Computed values

[DD-r²SCAN] alpha-quartz silica [P3221, No. 154], potassium–carbon complex (K_i–C_O), net spin 2 μB at charge +1 and 1 μB at charge 0, in a metastable form at charge 0: (+/0) defect level above the top of the valence band = 6.01 eV, (+/0) defect level below the bottom of the conduction band = 4.57 eV
[HSEsol] HfSiO4 [I41/amd], P on Si's site next to Y on Hf's site, in its lowest form at each charge (remark: one charge would lose its carrier to a band; not checked against measurements): (+/0) defect level above the top of the valence band = 0.00 eV, pressure dependence of the (+1/0) level above EV, d(ET − EV)/dP = -4 meV/GPa, pressure coefficient of the depth of the (+1/0) charge transition level below the conduction band edge = 26 meV/GPa
[r²SCAN with HSE06 band edges] cubic MgZn3Se4 [P-43m, No. 215], tungsten atom occupying a magnesium lattice site (W_Mg), an ordered alloy (remark: spin-orbit coupling matters here, and is left out; less sure for a partly filled d or f shell; the host's gap may be too narrow): (2+/+) defect level above the top of the valence band = 1.53 eV, (2+/+) defect level below the bottom of the conduction band = 1.10 eV, (+/0) defect level above the top of the valence band = 2.15 eV, (+/0) defect level below the bottom of the conduction band = 0.49 eV
[DD-r²SCAN] zinc-blende indium phosphide [F-43m, No. 216], palladium atom occupying an indium lattice site (Pd_In), in its lowest form at each charge (remark: the spin is unsure): (0/−) defect level above the top of the valence band = 0.78 eV, pressure dependence of the (0/-1) level above EV, d(ET − EV)/dP = -4 meV/GPa, pressure coefficient of the depth of the (0/-1) charge transition level below the conduction band edge = 91 meV/GPa
[HISS] InGaZnO4 [P2/m], Al on Ga's site next to interstitial O, with its cations ordered, net spin 0 μB at charge +2 and 1 μB at charge +1 (remark: this method missed its lab check): (2+/+) defect level above the top of the valence band = 0.94 eV, (2+/+) defect level below the bottom of the conduction band = 3.10 eV
[r²SCAN] hexagonal boron nitride, carbon atom occupying a boron lattice site (C_B), net spin 0 μB at charge +1 and 1 μB at charge 0 (remark: this method missed its lab check): (+/0) defect level above the top of the valence band = 3.06 eV, (+/0) defect level below the bottom of the conduction band = 1.72 eV
[r²SCAN+rVV10 with HSE06 band edges] cristobalite-like GeSe2 [I-42d], B on Se's site (remark: a charge may not be stable): (−/2−) defect level above the top of the valence band = 1.76 eV, (−/2−) defect level below the bottom of the conduction band = 0.61 eV, (2−/3−) defect level above the top of the valence band = 1.99 eV, (2−/3−) defect level below the bottom of the conduction band = 0.38 eV
[DD-r²SCAN] A-lanthanum oxide, strontium–fluorine complex (Sr_La–F_O), in its lowest form at each charge (remark: the pair may not be bound; its two charges lie on unlike sites or axes; not checked against measurements): (0/2−) defect level above the top of the valence band = 5.67 eV, pressure dependence of the (0/-2) level above EV, d(ET − EV)/dP = 11 meV/GPa, pressure coefficient of the depth of the (0/-2) charge transition level below the conduction band edge = -8 meV/GPa